Calculated properties

KAgCdS<sub>2</sub> in P2/c, No. 13 was studied in MACE-MPA-0 (machine-learned potential), where its formation energy per atom equals -0.68 eV atom⁻¹. Within PBEsol, Zn2Sb2O7 in C2/c is found to have a formation energy per atom of -1.30 eV atom⁻¹. CaZnRuSi<sub>2</sub> in I-4m2, No. 119 was studied in MACE-MPA-0 (machine-learned potential), where its formation energy per atom equals -0.46 eV atom⁻¹. Within r²SCAN+D3(BJ), InAl<sub>2</sub>PAs<sub>2</sub> in I-4m2, No. 119 is found to have a formation energy per atom of -0.54 eV atom⁻¹. ordered Sc<sub>0.5</sub>In<sub>0.5</sub>N in P4/nmm, No. 129 was studied in PBEsol, where its formation energy per atom equals -0.96 eV atom⁻¹. ZrTaAlC in P6<sub>3</sub>mc, No. 186 was studied in HSE06, where its formation energy per atom equals -0.75 eV atom⁻¹. Within HSE06, ordered Cs<sub>0.75</sub>Rb<sub>1.25</sub>S in Pm, No. 6 is found to have a formation energy per atom of -1.06 eV atom⁻¹. SrCaPtZn in F-43m, No. 216 was studied in PBEsol, where its formation energy per atom equals -0.43 eV atom⁻¹. Co<sub>5</sub>IrNi<sub>3</sub> in P31m, No. 157 was studied in LDA (remark: doubtful: it includes the strain energy of another functional's geometry), where its formation energy per atom equals 0.05 eV atom⁻¹. Within HSE06, Zr<sub>2</sub>PtPd in Amm2, No. 38 is found to have a formation energy per atom of -1.04 eV atom⁻¹. Ba<sub>10</sub>CaLa in I4/mmm, No. 139 was studied in HSE06 (remark: doubtful: it relaxed to a cell whose proportions differ from the given one's by over 8%), where its formation energy per atom equals 0.05 eV atom⁻¹. V<sub>6</sub>Sn<sub>2</sub>O in Fm-3m, No. 225 was studied in HSE06, where its formation energy per atom equals -0.47 eV atom⁻¹.